At the HSE06 hybrid DFT level, Ge2As2O (Cmc2_1, #36) shows a density of 4.698 g/cm³, a mean distance to the nearest neighbour of 2.053 Å, a lattice constant a of 10.67 Å, a lattice constant b of 6.584 Å, a lattice constant c of 6.259 Å and a mean distance from the As site to its 3 nearest neighbours of 2.450 Å. At the rVV10 level, Bi2OS2 (P4/nmm, #129) (+1% biaxial strain parallel to (001)) shows a lowest optical phonon at the zone centre (negative if imaginary) of 17.76 cm⁻¹. According to r2SCAN meta-GGA, Ba2InO3Br (P4/nmm) (+2% biaxial strain in the (001) plane) has a volume of 20.6 Å³/atom. According to r2SCAN meta-GGA, TiNbSb (I4mm) has a phonon-limited resistivity at 300 K of 27.9 μΩ cm.